Simulation summary

crystal	space group	case	method	remark	surface energy σ [J/m2]
HgZnSSe	P3m1	(11-20) surface, 4.0 Å film	PET-MAD-S 1.6 (machine-learned potential)	-	0.19
rock-salt YN	-	(001) surface plane, slab thickness = 9.8 Å	WC	doubtful: it includes the strain energy of another functional's geometry	1.22